{"formula": "rhombohedral ordered GaP0.2Sb0.8", "sg": "R3m", "xc": "PET-OMat-S (machine-learned potential)", "G_Hill [GPa]": 29.48, "polycrystalline Young's modulus (Hill) [GPa]": 73.37, "c11 [GPa]": 90.91, "c12 [GPa]": 28.75, "c13 [GPa]": 22.43, "c33 [GPa]": 101.5}